[ωB97M-V/SMD//B3LYP-D4] fourth transition state in the aqueous oxidation of the In-N bond of InCl2(H2O)-NH2 (a cluster model of InN) by Br2, 3 further explicit waters, etchant at 1 mol/L, multistep oxidation; at this point: In-N breaks: Wiberg bond index of the In–N bond to the leaving group = 0.07, intrinsic atomic orbital partial charge on the central indium atom = 1.14 e, IAO atomic charge on the departing N atom = -0.70 e
[ωB97M-V/SMD//B3LYP-D4] TS1 for aqueous H2O2 oxidation of the In-N bond in the InN cluster In(OH)2(H2O)-NH2, 3 further explicit waters, etchant at 1 mol/L, multistep oxidation; at this point: In-O forms and H transfer: Wiberg bond index of the In–N bond to the leaving group = 0.36, intrinsic atomic orbital partial charge on the central indium atom = 1.58 e, IAO atomic charge on the departing N atom = -0.80 e, Wiberg bond order of the In–O bond being formed = 0.21